r2SCAN ΔSCF on r2SCAN+rVV10 geometries gives a surface Si atom (bonded to 4 O, and to F of the adsorbate; 1.5 Å below the adsorbate-free surface's top heavy atom) beside intact adsorbed HfF4 on dried amorphous SiO2, with strained, exposed Si and 1.4 free OH per nm² (coverage 0.69 per nm²) (remark: its lab check passed, but had no case like this; one small patch, and a learned potential made the glass; the surface is metastable, as it has a lower form; partly dissociated, with a bond stretched by over 18%; at best metastable, as a reacted form is lower) a core-level Si 2p3/2 binding energy (from the vacuum level of the adsorbate-free surface, calibrated to one measured line) of 110.02 eV, a core-level Si 2p3/2 binding-energy shift (relative to the substrate's own line) of 1.21 eV, an initial-state part of the Si 2p3/2 shift (relative to the substrate's own line) of 1.30 eV and a final-state (screening) part of the Si 2p3/2 shift (relative to the substrate's own line) of -0.09 eV.
HSE06 ΔSCF on r2SCAN+rVV10 geometries predicts that a surface Si atom (bonded to 3 Si, and to Hf of the adsorbate; 0.2 Å above the adsorbate-free surface's top heavy atom) beside the adsorbed product of the step Si-H* + HfCp(NMe2)3 → Si-Hf(C5H5)(NMe2)2* + HNMe2 on Si(100)-(2×1), with one H on each dimer atom (coverage 0.85 per nm²) (remark: its lab check passed, but had no case like this; the product may have lower forms) has a core-level Si 2p3/2 binding energy (from the vacuum level of the adsorbate-free surface, calibrated to one measured line) of 103.63 eV and a core-level Si 2p3/2 binding-energy shift (relative to the substrate's own line) of -0.29 eV.